Computed values

## amorphous phase of In-Ga-Zn-O with 1:1:4 cation stoichiometry, hydroxyl's O at interstitial H (charge +1)
r2SCAN with half a core hole results
remark: such values missed their lab check; a learned potential made the glass; some sites include a lasting rearrangement of the glass
mean O K-edge NEXAFS onset of the 3 sites having 3 Zn as bonded neighbours (threshold of 0.25 Mb, spectra broadened by 1 eV and calibrated to the experimental peak of ZnO): 533.74 eV
O K-edge XAS centroid (528–548 eV, 1 eV broadening, calibrated to the measured ZnO peak, averaged over 15 sites): 540.16 eV
O K-edge absorption centroid (528–548 eV, 1 eV broadening, calibrated to the measured ZnO peak, minimum over 15 sites): 539.82 eV
highest of 15 site-resolved oxygen K-edge absorption centroids (taken from 528 to 548 eV, spectra broadened by 1 eV and calibrated to the experimental ZnO peak): 540.59 eV
dispersion (1 s.d.) of oxygen K-edge X-ray absorption centroids across 15 sites: 0.22 eV
average centre of mass of the K-edge X-ray absorption spectra of the 3 oxygen atoms bound to 1 Ga and 2 Zn, taken between 528 and 548 eV with 1 eV broadening on an energy axis calibrated to the measured ZnO peak: 540.39 eV

## SiBr2I2 adsorbed on Si-terminated Mo3Si(110)
RPBE//rev-vdW-DF2 results
remark: the same calculation in rev-vdW-DF2 missed its lab check on binding energies
ΔG_ads (harmonic approximation, 200 °C, 10 Pa): 0.63 eV
ΔG_ads (harmonic approximation, 300 °C, 10 Pa): 0.90 eV
ΔG_ads (harmonic approximation, 400 °C, 10 Pa): 1.18 eV

## bare TiN(100), C atom (in C5H2F5O2; bonded to 2 F and C) of reacted hexafluoroacetylacetone (enol) (split into C5H2F5O2 (on Ti) and F (on Ti)), coverage 0.86 per nm²
RPBE ΔSCF on r2SCAN+rVV10 geometries results
remark: its lab check passed, but had no case like this; other products may be lower
C 1s core-level binding energy relative to E_F (calibrated against one experimental peak): 288.52 eV

## polar orthorhombic (Pca21) Hf0.5Zr0.5O2 with Si on 6.25% of the cation sites, unstressed, disorder represented by a single Hf15Zr15Si2O64 quasirandom cell
r2SCAN+rVV10 results
V per cation: 33.52 Å3
mean anion polar displacement (fluorite reference): 0.218 Å

## CH3NCH2/Co(0001) adsorption system
RPBE//rev-vdW-DF2 results
remark: the same calculation in rev-vdW-DF2 missed its lab check
adsorption energy, with more negative values meaning stronger binding: -0.33 eV
reaction energy to form it from the gases CH4, NH3 and H2: 2.98 eV

## aqueous oxidation of the Si-H bond of Si(BH3⁻)(SiH3)(OH)-H (a cluster model of silicon with boron) by H2O2, single-step oxidation in 1 M etchant, 3 extra water molecules treated explicitly
PBE0-D3(BJ)/SMD//B3LYP-D4 results
remark: this method missed its lab check
ΔG(separated reactants → reactant complex) at 25 °C: 19.0 kJ mol⁻¹
activation free energy ΔG‡ with respect to the isolated reactants for Si–H/O–O cleavage and Si–O/H–O formation with 4 H transferred at 25 °C: 111.3 kJ mol⁻¹
G(product complex) − G(separated reactants) at 25 °C: -416.2 kJ mol⁻¹

## amorphous InGaZnO4 with 6.9 OH per nm², surface Ga atom (bonded to 4 O; 2.0 Å below the surface's top heavy atom; one of 2 alike)
r2SCAN on r2SCAN+rVV10 geometries results
remark: one small patch, and a learned potential made the glass; the surface is metastable, as it has a lower form
ground-state Bader charge of Ga: 1.88 e
Bader charge of Ga with the core hole (hole charge included): 2.28 e
spread of initial-state Ga 2p3/2 binding-energy shifts over like sites (maximum minus minimum): 0.07 eV

## single Ru adatom on W(110) with Cu in a quarter of its top layer
transition-state theory on RPBE with r2SCAN+rVV10's prefactor results
remark: not checked against measurements; the added element's arrangement is assumed; the prefactor is assumed, and may be tenfold off
rate per path of the adatom exchange mechanism with a surface-layer atom at 25 °C: 6.8e-06 s⁻¹
rate per path of the adatom exchange mechanism with a surface-layer atom at 100 °C: 0.023 s⁻¹
rate per path of the adatom exchange mechanism with a surface-layer atom at 250 °C: 240 s⁻¹
rate per path of the adatom exchange mechanism with a surface-layer atom at 400 °C: 41000 s⁻¹